{"compound": "aqueous hydrolysis of the silicon–nitrogen bond by H2O in silicon nitride modeled as the Si(NHSiH3)2(NH2)-NH2 cluster", "system": "associative route in pure H₂O, 3 explicit waters in addition to the reactants", "method": "ωB97M-V/C-PCM//B3LYP-D4", "remark": "this method missed its lab check", "Gibbs free energy of the reactant complex relative to the separated reactants at 25 °C [kJ/mol]": 19.5, "ΔG of TS1 for Si-O bond formation at 25 °C with respect to the separate reactants [kJ/mol]": 85.0, "relative Gibbs energy of the intermediate adduct (25 °C, separated reactants taken as zero) [kJ/mol]": -3.3, "relative free energy of TS2 at 25 °C (Si-N cleavage, separated reactants taken as zero) [kJ/mol]": -1.6, "G(product complex) − G(separated reactants) at 25 °C [kJ/mol]": -36.0}
{"compound": "AbA–BcB stacking of bilayer WSSe with its Se-W-S sheets in Se-to-Se contact", "system": "registry given bottom first, anions in caps", "method": "r2SCAN+rVV10", "remark": "not checked against measurements", "electron transfer from the bottom layer to the top layer [×10¹² cm⁻²]": 1.02}